Calculated properties

formula  space group  theory  remark  alloy formation enthalpy from the I4/mmm parent compounds Cu₂Bi₂HfO₄Se₂ and Cu₂Bi₂HfO₄S₂ [meV per atom]
Cu₂Bi₂HfO₄SeS  #63  MS1  doubtful: it includes the strain energy of another functional's geometry  2.476